Ti$_4$CrPd$_3$ (P4/mmm), neutral missing Cr atom (v$_{\mathrm{Cr}}$), 32-atom cell, from the pure elements / r2SCAN+rVV10 / formation energy 1.37 eV
MgHfNi$_2$Bi$_2$ (Fdd2), neutral Hf antisite on the Bi site (Hf$_{\mathrm{Bi}}$), 24-atom cell, from the pure elements / TM (remark: doubtful: it includes the strain energy of another functional's geometry) / formation energy 1.90 eV
CaPb$_4$S$_5$ (I4/m), neutral interstitial Pb (Pb$_{\mathrm{i}}$), 30-atom cell, from the pure elements / HSE06 (remark: doubtful: it includes the strain energy of another functional's geometry) / formation energy 3.11 eV
Tl$_2$HgSe$_2$ (P2$_1$/c), neutral interstitial Hg (Hg$_{\mathrm{i}}$), 30-atom cell, from the pure elements / PBEsol / formation energy 0.70 eV
ordered Rb$_{0.8}$K$_{0.2}$H (R$\bar{3}$m), neutral missing Rb atom (v$_{\mathrm{Rb}}$) (site 2 of 2), 40-atom cell, from the pure elements / HSE06 (remark: doubtful: it includes the strain energy of another functional's geometry) / formation energy 3.46 eV
Be$_{17}$Zr$_2$ (R$\bar{3}$m), neutral missing Be atom (v$_{\mathrm{Be}}$) (12-fold site), 38-atom cell, Be-rich / LDA (remark: doubtful: it includes the strain energy of another functional's geometry) / formation energy 2.12 eV
Ti$_2$AgCuAl$_2$ (Amm2), neutral missing Ag atom (v$_{\mathrm{Ag}}$) (12-fold site), 36-atom cell, from the pure elements / r2SCAN / formation energy 1.16 eV
Ta8W (I4/mmm), neutral O interstitial, 27-atom cell, W-rich / HSE06 (remark: doubtful: it includes the strain energy of another functional's geometry) / formation energy -3.21 eV
MoGa$_3$ (P4$_2$/mnm), neutral missing Ga atom (v$_{\mathrm{Ga}}$) (3-fold site), 32-atom cell, Ga-rich / PET-OMAD-S (machine-learned potential) / formation energy 2.17 eV
ordered Sn$_{0.6}$Ge$_{0.1}$Si$_{0.3}$ (R3m), neutral Sn antisite on the Si site (Sn$_{\mathrm{Si}}$) (next to 1 Ge and 3 Si), 30-atom cell, from the pure elements / TPSS (remark: doubtful: it includes the strain energy of another functional's geometry) / formation energy -0.59 eV
Sr$_2$Cu$_4$ZnSi$_3$ (P$\bar{4}$m2), neutral missing Si atom (v$_{\mathrm{Si}}$) (5-fold site), 30-atom cell, from the pure elements / HSE06 (remark: doubtful: it includes the strain energy of another functional's geometry) / formation energy 1.15 eV
TaNb7 (I4/mmm), neutral N interstitial, 32-atom cell, Ta-rich / r2SCAN+rVV10+SOC / formation energy -2.82 eV
Ir$_7$Pt (Fm$\bar{3}$m), neutral Ir antisite on the Pt site (Ir$_{\mathrm{Pt}}$), 32-atom cell, Ir-rich / r2SCAN+SOC / formation energy -0.16 eV
K2NaTlI4 (P2/m), neutral I vacancy (next to 3 K, 2 Na and 1 Tl), 32-atom cell, from the pure elements / PBEsol / formation energy 3.44 eV
Cd3Zn5Te8 (Pmm2), neutral Zn-on-Te antisite (site 2 of 6), 32-atom cell, from the pure elements / HSE06 (remark: doubtful: it includes the strain energy of another functional's geometry) / formation energy 3.96 eV
Hf$_6$ZrC$_3$N$_4$ (C2/m), neutral missing N atom (v$_{\mathrm{N}}$) (next to 3 Hf and 3 Zr), 42-atom cell, from the pure elements / HSE06 (remark: doubtful: it includes the strain energy of another functional's geometry) / formation energy 3.29 eV